compound & space group & functional & remark & alloy formation enthalpy from the C2/m parent compounds C$_{2}$BiO$_{3}$ and C$_{2}$SbO$_{3}$ [meV/atom] \\
\hline
C$_{4}$BiSbO$_{6}$ & Cm & r²SCAN+D4 & doubtful: it includes the strain energy of another functional's geometry & 2.796 \\